First-principles data

- amorphous Si38Sc27Ta27Al8 oxynitride with 23% N: r2SCAN (remark: a learned potential made the glass) formation energy -2.642 eV per atom
- Si0.61B0.39O0.57N0.82 glass: r2SCAN (remark: a learned potential made the glass) εs 5.503
- amorphous Al56Hf44 oxynitride with 5% N: r2SCAN (remark: a learned potential made the glass) εs 13.076
- amorphous Ta62Hf17Ge11Si10 oxide: r2SCAN+rVV10 (remark: a learned potential made the glass) density ρ 6.78 g/cm3
- Ge13Sb54Te33 glass (at.%): r2SCAN+rVV10 (remark: a learned potential made the glass) constant-volume specific heat (harmonic approximation, 100 K) 0.174 kJ/(kg K), constant-volume specific heat (harmonic approximation, 150 K) 0.193 kJ/(kg K), constant-volume specific heat (harmonic approximation, 200 K) 0.201 kJ/(kg K), constant-volume specific heat (harmonic approximation, 250 K) 0.205 kJ/(kg K), constant-volume specific heat (harmonic approximation, 300 K) 0.207 kJ/(kg K), constant-volume specific heat (harmonic approximation, 400 K) 0.210 kJ/(kg K)
- As16Te10Se48S26 glass (at.%): r2SCAN+rVV10 (remark: a learned potential made the glass; this method failed its lab check; its conductivities tend to be low) thermal conductivity (Allen-Feldman, 300 K) 0.134 W m⁻¹ K⁻¹, thermal diffusivity α at room temperature 0.103 mm²/s
- amorphous Ni67Ir22Ta11: r2SCAN (remark: a learned potential made the glass; some cells are partly ordered) constant-volume specific heat (harmonic approximation, 100 K) 0.150 kJ/(kg K), constant-volume specific heat (harmonic approximation, 150 K) 0.192 kJ/(kg K), constant-volume specific heat (harmonic approximation, 200 K) 0.212 kJ/(kg K), constant-volume specific heat (harmonic approximation, 250 K) 0.223 kJ/(kg K), constant-volume specific heat (harmonic approximation, 300 K) 0.230 kJ/(kg K), constant-volume specific heat (harmonic approximation, 400 K) 0.237 kJ/(kg K)
- amorphous In54Sn30Zn16 oxide: r2SCAN+rVV10 (remark: a learned potential made the glass) average Born effective charge of In 3.29 e, average Born effective charge of O -2.12 e, average Born effective charge of Sn 4.00 e, average Born effective charge of Zn 2.19 e
- amorphous Fe74B13Sc13: r2SCAN (remark: a learned potential made the glass) constant-volume specific heat (harmonic approximation, 100 K) 0.251 kJ/(kg K), constant-volume specific heat (harmonic approximation, 150 K) 0.348 kJ/(kg K), constant-volume specific heat (harmonic approximation, 200 K) 0.403 kJ/(kg K), constant-volume specific heat (harmonic approximation, 250 K) 0.435 kJ/(kg K), constant-volume specific heat (harmonic approximation, 300 K) 0.456 kJ/(kg K), constant-volume specific heat (harmonic approximation, 400 K) 0.479 kJ/(kg K)
- amorphous B43C26H22N9 at 2.333 g/cm³: r2SCAN (remark: a learned potential made the glass) εs 9.698
- Al0.6Si0.25Sc0.15O0.65N0.65 glass: r2SCAN+rVV10 (remark: a learned potential made the glass) Cahill-Pohl minimum thermal conductivity at room temperature 1.4 W m⁻¹ K⁻¹, high-temperature limit of the Cahill-Pohl minimum thermal conductivity 2.0 W m⁻¹ K⁻¹, speed of sound (longitudinal) 8.44 km/s, transverse sound velocity 4.66 km/s
- SnO2–ZnO–GeO2 glass (64 mol% SnO2, 25 mol% ZnO, 11 mol% GeO2): r2SCAN with HSE06's shift (remark: a learned potential made the glass) refractive index (633 nm) 2.049
- amorphous Fe62B20C9Co9: r2SCAN (remark: a learned potential made the glass) density ρ 7.285 g/cm3, mean coordination number 11.67, mean nearest-neighbour bond distance 2.406 Å, formation energy 0.081 eV per atom
- Ge37Te30Se14S19 glass (at.%): r2SCAN+rVV10 (remark: a learned potential made the glass; this method failed its lab check; its conductivities tend to be low) kAF (T = 100 K) 0.129 W m⁻¹ K⁻¹, kAF (T = 150 K) 0.137 W m⁻¹ K⁻¹, kAF (T = 200 K) 0.141 W m⁻¹ K⁻¹, kAF (T = 250 K) 0.142 W m⁻¹ K⁻¹, kAF (T = 400 K) 0.144 W m⁻¹ K⁻¹, kAF (T = 500 K) 0.145 W m⁻¹ K⁻¹
- amorphous Si3N4, interstitial Pt, mean over sites: HSE06 (remark: this method failed its lab check in oxides; a learned potential made the glass) (2+/+) CTL above the VBM 0.89 eV, (2+/+) CTL below the CBM 3.32 eV, (+/0) CTL above the VBM 0.88 eV, donor ionization energy (+/0) 3.33 eV, acceptor ionization energy (0/-) 3.30 eV, (0/-) CTL below the CBM 0.91 eV
- C61Si39 glass (density 2.719 g/cm³): r2SCAN+rVV10 (remark: a learned potential made the glass) hydrostatic pressure -6.3 GPa